{"formula": "RhV3Te8", "sg": "C2/m", "xc": "HSE", "theoretical band gap [eV]": 0.00}
{"formula": "BaInLaO4", "sg": "Pca2_1, No. 29", "xc": "HSE", "theoretical band gap [eV]": 4.16}
{"formula": "Ba2Cu2NpS5", "sg": "C2/m, No. 12", "xc": "HSE", "theoretical band gap [eV]": 1.59}
{"formula": "Ca2O4V", "sg": "I-42d, No. 122", "xc": "HSE", "theoretical band gap [eV]": 2.84}
{"formula": "F4O2Zn2", "sg": "C2/m, No. 12", "xc": "HSE", "theoretical band gap [eV]": 4.56}
{"formula": "Co3NiN", "sg": "Pm-3m", "xc": "HSE", "theoretical band gap [eV]": 0.00}
{"formula": "AgI2In", "sg": "C2/m, No. 12", "xc": "HSE", "theoretical band gap [eV]": 2.30}
{"formula": "TlMnGeSe3", "sg": "P21/m", "xc": "HSE", "theoretical band gap [eV]": 0.00}
{"formula": "CsF6ScSr", "sg": "Imma, No. 74", "xc": "r²SCAN", "theoretical band gap [eV]": 6.94}
{"formula": "AgNbTe2", "sg": "Cm, No. 8", "xc": "r2SCAN+rVV10", "theoretical band gap [eV]": 0.00}
{"formula": "CuMo6Se8", "sg": "R-3, No. 148", "xc": "r²SCAN", "theoretical band gap [eV]": 0.00}
{"formula": "C15H15BrN2O3", "sg": "P-1, No. 2", "xc": "r2SCAN+rVV10", "theoretical band gap [eV]": 3.04}
{"formula": "La3O10Tc2", "sg": "C2/m, No. 12", "xc": "HSE", "theoretical band gap [eV]": 1.04}
{"formula": "C13H14BrN3O2", "sg": "P-1, No. 2", "xc": "HSE", "theoretical band gap [eV]": 4.30}
{"formula": "Ca2Se3Sn", "sg": "P-3m1, No. 164", "xc": "HSE", "theoretical band gap [eV]": 1.85}
{"formula": "Ca3Rh3Zn", "sg": "Cmcm", "xc": "r²SCAN", "theoretical band gap [eV]": 0.00}
{"formula": "Cl6Cu2Sn", "sg": "R-3, No. 148", "xc": "HSE", "theoretical band gap [eV]": 2.06}
{"formula": "FeInMgO4", "sg": "Imma, No. 74", "xc": "HSE", "theoretical band gap [eV]": 4.14}
{"formula": "MnO6SnTe", "sg": "P-31c, No. 163", "xc": "HSE", "theoretical band gap [eV]": 2.93}
{"formula": "NbRu2Ta6", "sg": "C2/m, No. 12", "xc": "r²SCAN", "theoretical band gap [eV]": 0.00}
{"formula": "C14H12CaN2O10", "sg": "P-1, No. 2", "xc": "r2SCAN+rVV10", "theoretical band gap [eV]": 2.69}
{"formula": "AuS2Y", "sg": "P6_3/mmc, No. 194", "xc": "HSE", "theoretical band gap [eV]": 2.59}
{"formula": "BaO7P2Zn", "sg": "P-1, No. 2", "xc": "GW (G0W0@r2SCAN)", "theoretical band gap [eV]": 7.88}
{"formula": "Br5Rb3Tl2", "sg": "C2/m, No. 12", "xc": "HSE", "theoretical band gap [eV]": 4.17}